Simulation summary

diamond (C), substitutional phosphorus (PC)
functional: HSE
r_min(P–C), charge state q = +1: 1.69 Å
distance of the P atom from the lattice site, charge +1: 0.00 Å
r_min(P–C), charge state q = 0: 1.69 Å
distance of the P atom from the lattice site, charge 0: 0.01 Å